DFT results

| Crystal | Case | Method | Remark | Energy as two hydroxyls less that as the whole molecule [eV] |
|---|---|---|---|---|
| single water molecule incorporated molecularly or as two hydroxyl groups in amorphous InGaZnO4 with a low density of 5.24 g cm⁻³ | at a site beside a void where it rests at charge 0 as two hydroxyls, with O bonded to Ga at 1.97 Å, Zn at 2.06 Å, In at 2.42 Å, and O bonded to Ga at 1.96 Å, Ga at 1.98 Å | DFT-HSE06 | a learned potential made the glass; not checked against measurements, and a related check on crystals missed; one site in one model | -0.29 |